AgAlGeSe4 (space group I-4), (001) surface by the study of adsorption in HSE06+D4 (starting from r²SCAN+rVV10's structures) -> E_ads(O) from HSE06+D4 1.40 eV, E_ads(S) from HSE06+D4 0.91 eV, HSE06-D4 adsorption energy of O relative to that of S 0.492 eV
Y15PdAu16 (space group Fm-3m, #225) by r²SCAN -> shear modulus μ 26 GPa, Young modulus 71 GPa
Sc11RhW12O48 (space group P2/m, #10) by r²SCAN+U -> bulk modulus B0 221 GPa
SnSb4Se4 (space group P-3m1, #164) by r²SCAN+rVV10 -> E_form -0.24 eV/atom
ordered Ta0.5Nb0.5O2 (space group P21, #4) by HSEsol -> E_form -2.77 eV/atom
BaPb3O4(21-30) slab (space group P-62c, #190) by r²SCAN -> surface formation energy 0.43 J/m²
BaCuSi (space group P213, #198) by r²SCAN -> average volume per atom 24.1 Å3/atom
BaSrSiS4 (space group P21/m) by HSE06 -> computed min. direct gap 4.04 eV, computed band gap with SOC 3.92 eV
Sr10O(PO4)6 (space group P3, #143) by r²SCAN -> E_form -3.14 eV/atom
CsPd2Te3 (space group P-3m1, #164) by r²SCAN -> average volume per atom 34.5 Å3/atom
Ti2GeSi3 (space group C2221), dilute Fe solute by r²SCAN -> solution energy of Fe relative to its pure element 0.57 eV, solution enthalpy ΔH_sol of Fe at the solid solubility limit 1.32 eV, lattice volume change per dissolved iron atom -5.4 Å3
SrAg2SiSe4 (space group I222, #23) by DD-r²SCANH with spin-orbit coupling -> computed band gap 1.32 eV